Simulation summary

When PdCo5 [P-6m2] is calculated with LDA, the average DOS within approximately ±0.2 eV of the Fermi level is 0.867 states/eV per atom, the spin polarization near EF is -52.80 % and the maximum atom-resolved spin moment is 1.641 μB. When NbMoCN [P3m1] is calculated with PBEsol, the average DOS within approximately ±0.2 eV of the Fermi level is 0.294 states/eV per atom and the ⟨vF⟩ is 3.435 10⁵ m/s. We ran LDA (VWN) on Si2SeCTe5 [P3m1] (under an applied pressure of 4 GPa) (remark: doubtful: the cell's symmetry or starting geometry may have kept it from a lower structure) and found that its average DOS within approximately ±0.2 eV of the Fermi level is 0.535 states/eV per atom. We ran LDA on PtNi3Si4 [Pm] and found that its average DOS within approximately ±0.2 eV of the Fermi level is 0.288 states/eV per atom. When RuCoGaAl [P4mm] is calculated with PBE, the average DOS within approximately ±0.2 eV of the Fermi level is 0.600 states/eV per atom and the ⟨vF⟩ is 3.549 10⁵ m/s. When Pt2Te3 [R-3m] is calculated with r2SCAN, the average DOS within approximately ±0.2 eV of the Fermi level is 0.261 states/eV per atom. We ran PBEsol on GaAlNSb [P-6m2] and found that its average DOS within approximately ±0.2 eV of the Fermi level is 0.503 states/eV per atom and its ⟨vF⟩ is 3.752 10⁵ m/s. We ran r2SCAN on YPdZnAl [F-43m] and found that its average DOS within approximately ±0.2 eV of the Fermi level is 0.384 states/eV per atom and its ⟨vF⟩ is 6.331 10⁵ m/s.